First-principles data

amorphous InGaZnO_x (In/Ga/Zn molar ratio 5/1/6), O atom (bonded to 4 In; 3.01 Å from the defect) at interstitial H (charge -1; as a hydroxyl; nearest metals In at 2.6 Å, In at 2.6 Å, In at 2.6 Å, Ga at 2.7 Å and Zn at 2.9 Å) by r2SCAN meta-GGA (remark: such values missed their lab check; a learned potential made the glass; it may ionize in a larger cell; metals trap two of the electrons, and in HSE06 such forms are almost never as stable as charge +1; includes a lasting rearrangement of the glass) => ¹⁷O quadrupole coupling C_Q (eQV_zz/h) 2.96 MHz, electric field gradient asymmetry parameter 0.83
non-crystalline InGaZnO4, reaction In-O + NH3 → In-NH2 + H-O of one molecule with one In-O bond, at one 2.27 Å bond picked for a low product, with the attacked In bonded to 5 O, and the leaving O to 1 Ga, 2 Zn and 1 In at angles of 90°, 95° and 118° to the bond by PBE0-D3(BJ) on r²SCAN+rVV10 geometries (remark: a learned potential made the glass) => computed Γ-point band gap of the cell before the molecule is introduced 3.34 eV, computed Γ-point electronic gap of the cell in the initial state (molecule in place, not yet reacted) 3.38 eV
Ru(0001)-(2×2) with 0.25 ML of O in hcp sites, surface O atom (bonded to 3 Ru, and to Hf of the adsorbate; 0.1 Å above the adsorbate-free surface's top heavy atom) beside intact adsorbed Hf(NEt2)4, surface coverage 0.57 nm⁻² by r²SCAN on r²SCAN+rVV10 geometries => net Bader charge of the oxygen atom in the ground state -1.05 e, net Bader charge of the core-ionized oxygen atom, core-hole charge included -0.75 e
a single Rh adatom at an A step (with a square microfacet) of Pt(111) by transition-state theory on r²SCAN+rVV10 with PBEsol's prefactor (remark: this method missed its lab check on barriers; functionals disagree on its spin; the slab's magnetism may be an artefact) => intralayer hop rate per path on the terrace, 25 °C 1.9e+09 s⁻¹, intralayer hop rate per path on the terrace, 100 °C 8.1e+09 s⁻¹, intralayer hop rate per path on the terrace, 250 °C 4.2e+10 s⁻¹, intralayer hop rate per path on the terrace, 400 °C 1e+11 s⁻¹